LuBiCl6 [R-3] was studied in r2SCAN+rVV10, where its volume equals 27.1 Å³/atom.
Within r2SCAN meta-GGA, O6Tc2Th [R32] is found to have a formation energy of -2.33 eV/atom.
Within r2SCAN+U, ClF5Fe2 [Imm2] is found to have a calculated band gap of 2.60 eV.
Within r2SCAN+rVV10, TlNbF6 [R-3] is found to have a formation energy of -3.12 eV/atom.
LuReMn [Imma] was studied in r2SCAN meta-GGA, where its volume equals 17.3 Å³/atom.
GdInPt [P-62m] was studied in DFT (PBE), where its formation energy equals -0.98 eV/atom.
Within r2SCAN meta-GGA, Mg2PbPt2 [P4/mbm] is found to have a volume of 18.4 Å³/atom.
Within DFT (PBE), Sm3O4Br [P4/mmm] is found to have a volume of 18.8 Å³/atom.
Within r2SCAN+U, CoO2Rb [P41212] is found to have a formation energy of -1.39 eV/atom.
Within DFT (PBE), Ga4Hf [P4/mmm] is found to have a shear modulus of 34 GPa and a Young's modulus of 90 GPa.
Within DFT (PBE), Cu2O2Sr [I41/amd] is found to have a volume of 15.1 Å³/atom.
Within DFT (PBE), BiK2NaO4 [P2/c] is found to have a formation energy of -1.31 eV/atom.